SrCuGe (space group P-6m2), (11-20) surface, 12.5 Å film
functional: HSE06
E_vac − EF: 3.56 eV

(100)-oriented monoclinic BaNi3P2 surface (space group C2/m, no. 12), 19.8 Å thick film
functional: MS-B86bl
E_vac − EF: 3.07 eV